{"compound": "rutile TiO2 with 1 Ti replaced by Al and 1 by Sb in a supercell of 16 formula units", "system": "lowest arrangement found, stress-free, space group Fmm2, the ideal rutile cell's axes a ≤ b", "method": "PBEsol", "remark": "not checked against measurements", "unit-cell dimension a [Å]": 4.590, "lattice constant b [Å]": 4.590, "unit-cell edge length c [Å]": 2.945, "volume per formula unit [Å3]": 31.02, "maximum lattice angle deviation from 90° [degrees]": 0.1}
{"compound": "GaN (wurtzite), Sc content 16.7% of cation sites", "system": "(0001) film, εxx = εyy = -1%, single SQS cell (Ga40Sc8N48)", "method": "r2SCAN", "remark": "not checked against measurements", "a-axis length [Å]": 3.209, "cell parameter c [Å]": 5.245}
{"compound": "Mg5Tl2", "space_group": "Ibam, no. 72", "system": "lattice parameters ordered b > a > c", "method": "r2SCAN", "unit cell dimension a [Å]": 7.295, "lattice constant b [Å]": 14.104, "cell parameter along the c axis [Å]": 6.243}
{"compound": "periodic stack of TiO2 and SiO2 (001) layers sharing one rutile lattice", "system": "1 and 1 cation planes in turn, stress-free, space group Cmmm, the ideal rutile cell's axes a ≤ b", "method": "r2SCAN+rVV10", "remark": "not checked against measurements", "unit-cell dimension a [Å]": 4.413, "lattice constant b [Å]": 4.413, "unit-cell edge length c [Å]": 2.787, "volume per formula unit [Å3]": 27.13, "maximum lattice angle deviation from 90° [degrees]": 0.6}